Compound & Case & Functional & Remark & Infrared intensity (per cell, field normal to the surface) [km/mol] \\
\hline
α-cristobalite SiO2(101) with 4.9 single silanols per nm² & band of the C-H stretch of CH2 bonded to two C (mixed with the symmetric C-H stretch of CH2 bonded to two C; one mode per cell) at the reacting site after the step O-H* + Ir(EtCp)(cod) → O-Ir(cod)* + EtCpH (cod = 1,5-cyclooctadiene), 1.6 nm² cell & PBEsol & not checked against measurements; another conformer than in r2SCAN+rVV10; the product may have lower forms & 3.6 \\